First-principles data

[r2SCAN+U] CuK2NiO4 (space group Fdd2): energy above hull = 134 meV/atom, density = 2.80 g/cm³